Calculated properties

According to PBE0-D3(BJ) on a saddle from the learned potential OrbMol-v2, the gas-phase protolysis NbH3Cp2 + HCl → NbH3CpCl + CpH (remark: not checked against measurements; DFT didn't confirm this saddle) has an electronic energy of the singlet transition state relative to the separated reactants of 164.3 kJ mol⁻¹.

According to PBE0-D3(BJ) on a saddle from the learned potential OrbMol-v2, the gas-phase oxidative addition MoHCp(CO)2 + N2H4 → MoH(NH2)2Cp(CO)2 (remark: not checked against measurements; DFT didn't confirm this saddle) has an electronic energy of the singlet transition state relative to the separated reactants of 99.9 kJ mol⁻¹.

At the PBE0-D3(BJ) on a saddle from the learned potential OrbMol-v2 level, the gas-phase oxidative addition Rh(MeCp) + GeH4 → RhH(GeH3)(MeCp) (remark: not checked against measurements; DFT didn't confirm this saddle) shows an E(TS2) − E(separated reactants), triplet path, step 2 of 2 of -114.3 kJ mol⁻¹.

According to PW6B95-D3(BJ) on a saddle from the learned potential OrbMol-v2, the gas-phase reaction Ru(C2H5)Cp(CO)2 + HOSiH2OSiH2OH → Ru(OSiH2OSiH2OH)Cp(CO)2 + C2H6 (path: proton relay through the neighboring OH; second reactant: a molecular model of a pair of neighbouring silanols; surface modeled: silica) (remark: not checked against measurements; DFT didn't confirm this saddle; the direct proton transfer may be lower) has an electronic energy of the transition state for step 2 of 2 on the singlet pathway relative to the separated reactants of 130.3 kJ mol⁻¹.

According to r²SCAN-D4 on a saddle from the learned potential OrbMol-v2, the gas-phase oxidative addition Ru(CH3)Cp(CO) + Cl2 → Ru(CH3)CpCl2(CO) (remark: not checked against measurements; DFT didn't confirm this saddle) has an electronic energy of the singlet transition state relative to the separated reactants of -129.2 kJ mol⁻¹.

According to ωB97M-V on a saddle from the learned potential OrbMol-v2, the gas-phase insertion Pt(CH3)3Cp + SiCl2 → Pt(SiCl2CH3)(CH3)2Cp (remark: not checked against measurements; DFT didn't confirm this saddle) has an electronic energy of the singlet transition state relative to the separated reactants of 107.4 kJ mol⁻¹.

At the PW6B95-D3(BJ) on a saddle from the learned potential OrbMol-v2 level, the gas-phase oxidative addition TaHCp2 + SiH4 → TaH2(SiH3)Cp2 (remark: not checked against measurements; DFT didn't confirm this saddle; strong spin-orbit coupling is left out) shows an E(TS2) − E(separated reactants), triplet path, step 2 of 2 of 72.4 kJ mol⁻¹.

At the r²SCAN-D4 on a saddle from the learned potential OrbMol-v2 level, the oxidative addition reaction Ni(CO)₃ + N₂H₄ → Ni(NH₂)₂(CO)₃ in the gas phase (remark: not checked against measurements; DFT didn't confirm this saddle) shows an electronic energy of the transition state with respect to the separated reactants, triplet pathway of 239.9 kJ mol⁻¹.

At the r²SCAN-D4 on a saddle from the learned potential OrbMol-v2 level, the gas-phase ligand exchange WO(CH3)Cl3 + Al(CH3)3 → WO(CH3)2Cl2 + Al(CH3)2Cl (remark: not checked against measurements; DFT didn't confirm this saddle) shows an electronic energy of the transition state for step 1 of 2 on the singlet pathway relative to the separated reactants of -33.9 kJ mol⁻¹.

At the r²SCAN-D4 on a saddle from the learned potential OrbMol-v2 level, the gas-phase insertion IrH(CO)4 + SiF2 → Ir(SiHF2)(CO)4 (remark: not checked against measurements; DFT didn't confirm this saddle) shows an electronic energy of the singlet transition state relative to the separated reactants of 145.9 kJ mol⁻¹.

According to r²SCAN-D4 on a saddle from the learned potential OrbMol-v2, the gas-phase protolysis Rh(C2H4)2(acac) + HI → Rh(C2H4)2I + Hacac (Hacac: acetylacetone (enol), acac: acetylacetonate) (remark: not checked against measurements; DFT didn't confirm this saddle) has an electronic energy of the singlet transition state relative to the separated reactants of 10.0 kJ mol⁻¹.

At the PBE0-D3(BJ) on a saddle from the learned potential OrbMol-v2 level, the vapor-phase ligand metathesis of TaBr₅ with TiCl₄ giving TaBr₄Cl and TiBrCl₃ (remark: not checked against measurements; DFT didn't confirm this saddle) shows an electronic energy of the transition state for step 1 of 2 on the singlet pathway relative to the separated reactants of -20.8 kJ mol⁻¹.

At the PBE0-D3(BJ) on a saddle from the learned potential OrbMol-v2 level, the gas-phase reaction Ti(N(CH3)2)4 + cyclo[NHSiH2NHSiH2] → Ti(NHSiH2NHSiH2N(CH3)2)(N(CH3)2)3 (second reactant: a molecular model of a silazane ring of two Si; surface modeled: silicon nitride) (remark: not checked against measurements; DFT didn't confirm this saddle; a structure keeps a stray imaginary mode) shows an electronic energy of the singlet transition state relative to the separated reactants of -27.3 kJ mol⁻¹.

According to r²SCAN-D4 on a saddle from the learned potential OrbMol-v2, the gas-phase addition of HI to CrO₂Cl₂ to form CrO(OH)Cl₂I (remark: not checked against measurements; DFT didn't confirm this saddle) has an electronic energy of the singlet transition state relative to the separated reactants of 32.3 kJ mol⁻¹.

At the PW6B95-D3(BJ) on a saddle from the learned potential OrbMol-v2 level, the gas-phase oxidative addition CuCp + CH4 → CuH(CH3)Cp (remark: not checked against measurements; DFT didn't confirm this saddle) shows an electronic energy of the transition state with respect to the separated reactants, triplet pathway of 301.6 kJ mol⁻¹.

According to r²SCAN-D4 on a saddle from the learned potential OrbMol-v2, the gas-phase protolysis Zr(CH3O)3Cl + CH3OH → Zr(CH3O)4 + HCl (remark: not checked against measurements; DFT didn't confirm this saddle) has an electronic energy of the singlet transition state relative to the separated reactants of 10.6 kJ mol⁻¹.

At the r²SCAN-D4 on a saddle from the learned potential OrbMol-v2 level, the gas-phase abstraction Pt(MeCp)(CH3)3 + Br → Pt(MeCp)(CH2)(CH3)2 + HBr (remark: not checked against measurements; DFT didn't confirm this saddle) shows a TS electronic energy relative to isolated reactants (doublet surface) of -27.5 kJ mol⁻¹.

At the ωB97M-V on a saddle from the learned potential OrbMol-v2 level, the gas-phase oxidative addition CoCl2 + SiH2Cl2 → CoH(SiHCl2)Cl2 (remark: not checked against measurements; DFT didn't confirm this saddle) shows a transition-state electronic energy relative to the separated reactants (quartet path) of 266.3 kJ/mol.

At the ωB97M-V on a saddle from the learned potential OrbMol-v2 level, the gas-phase protolysis Ru(Me-amd)2(CO)2 + HCl → Ru(Me-amd)Cl(CO)2 + HMe-amd (HMe-amd: N,N'-dimethylacetamidine, Me-amd: N,N'-dimethylacetamidinate) (remark: not checked against measurements; DFT didn't confirm this saddle) shows an electronic energy of the transition state for step 1 of 2 on the singlet pathway relative to the separated reactants of -9.4 kJ mol⁻¹.

According to PW6B95-D3(BJ) on a saddle from the learned potential OrbMol-v2, the gas-phase ligand exchange Ni(CH2CHCH2)Cp + Al(N(CH3)2)3 → Ni(N(CH3)2)Cp + Al(CH2CHCH2)(N(CH3)2)2 (remark: not checked against measurements; DFT didn't confirm this saddle) has an electronic energy of the transition state for step 1 of 2 on the singlet pathway relative to the separated reactants of -10.8 kJ mol⁻¹.

According to PBE0-D3(BJ) on a saddle from the learned potential OrbMol-v2, the protonolysis channel of the gas-phase TiCl₄ + CH₃C(O)OH reaction leading to Ti(CH₃C(O)O)Cl₃ + HCl (remark: not checked against measurements; DFT didn't confirm this saddle) has an electronic energy of the singlet transition state relative to the separated reactants of 6.7 kJ mol⁻¹.

According to PW6B95-D3(BJ) on a saddle from the learned potential OrbMol-v2, gas-phase silyl group transfer between ReCl₅ and SiH₂Cl₂ producing Re(SiHCl₂)Cl₄ and HCl (remark: not checked against measurements; DFT didn't confirm this saddle; strong spin-orbit coupling is left out) has an electronic energy of the transition state with respect to the separated reactants, triplet pathway of 102.8 kJ mol⁻¹.

According to ωB97M-V on a saddle from the learned potential OrbMol-v2, gas-phase silyl group transfer between Ti(CH₃)Cl₃ and Si₂Cl₆ producing Ti(SiCl₃)Cl₃ and SiCl₃CH₃ (remark: not checked against measurements; DFT didn't confirm this saddle) has an electronic energy of the singlet transition state relative to the separated reactants of 198.7 kJ mol⁻¹.

According to PBE0-D3(BJ) on a saddle from the learned potential OrbMol-v2, the gas-phase ligand exchange MoH2Cl2 + SiH4 → MoH3Cl + SiH3Cl (remark: not checked against measurements; DFT didn't confirm this saddle) has an electronic energy of the transition state with respect to the separated reactants, triplet pathway of 34.7 kJ mol⁻¹.